Calculated properties

With r²SCAN, against HSE06's band edges, we obtain for substitutional lithium on the magnesium site (Li_Mg) in MgZnTe2 in I-42d, tetragonal a depth of the impurity acceptor level above the top of the valence band of 0.33 eV and a depth of the defect's deepest level from the nearer band edge of 0.33 eV.
With r²SCAN, against HSE06's band edges, we obtain for substitutional phosphorus on the sulfur site (P_S) in Sr3PbS4 in R-3m, rhombohedral a depth of the impurity acceptor level above the top of the valence band of 0.77 eV and a depth of the defect's deepest level from the nearer band edge of 0.77 eV.
Calculations on substitutional lithium on the beryllium site (Li_Be) in Be2SiS4 in I-4, tetragonal with r²SCAN+rVV10, against HSE06's band edges yield a depth of the impurity acceptor level above the top of the valence band of 0.67 eV and a depth of the defect's deepest level from the nearer band edge of 0.67 eV.
Calculations on substitutional nitrogen on the oxygen site (N_O) in AgAuSc2O4 in P-6m2, hexagonal with r²SCAN, against HSE06's band edges yield a depth of the impurity acceptor level above the top of the valence band of 0.39 eV and a depth of the defect's deepest level from the nearer band edge of 0.39 eV.